First-principles data

Compound & Case & Method & Remark & NQCC C_Q for ¹⁷O [MHz] \\
\hline
amorphous indium-zinc oxide (1:2 In:Zn) & O atom (bonded to 3 In and 1 Zn at 2.05 to 2.18 Å), defect-free, quenched sample 5 & r²SCAN with semicore states & such values missed their lab check; a learned potential made the glass & 2.70 \\